First-principles data

r²SCAN gives the neutral O vacancy (VO) in rhombohedral CdPtO3 in R-3 a vacancy-induced change in total magnetic moment of 0.00 Bohr magnetons. r²SCAN+U predicts that the neutral O vacancy (VO) in tetragonal Li2MnHfO4 in P4122 has a vacancy-induced change in total magnetic moment of 0.00 Bohr magnetons. r²SCAN predicts that a neutral O vacancy in HfZrO4 in P21 has a vacancy-induced change in total magnetic moment of 0.00 Bohr magnetons. r²SCAN+rVV10 predicts that a neutral Te vacancy in LiCu2TaTe4 in P-42m has a vacancy-induced change in total magnetic moment of 0.00 Bohr magnetons. r²SCAN+rVV10 gives the neutral Te vacancy (VTe) in trigonal SrPbTe2 in P-3m1 a vacancy-induced change in total magnetic moment of 0.00 Bohr magnetons. r²SCAN gives a neutral Ba vacancy in BaIrGe3 in I4mm a vacancy-induced change in total magnetic moment of 0.00 Bohr magnetons. r²SCAN predicts that the neutral O vacancy (VO) in monoclinic BeIn2SiO6 in C2 has a vacancy-induced change in total magnetic moment of 0.00 Bohr magnetons. r²SCAN predicts that the neutral Zn vacancy (VZn) in trigonal HfZnP2 in P3m1 has a vacancy-induced change in total magnetic moment of 0.00 Bohr magnetons.